At the r²SCAN level, a substrate-free layer, 0.71 nm thick, parallel to the (111) plane of cubic gold (Au) (Fm-3m) (3 atomic planes, ordered array of 6.8 O adatoms per nm² on the upper surface) (remark: partly reconstructed from the ideal cut; the adsorbed layer is unstable against desorbing as molecules) shows a z(O) − z(highest film atom) of 0.54 Å and a smallest O adatom–Au nearest-neighbour separation of 2.03 Å.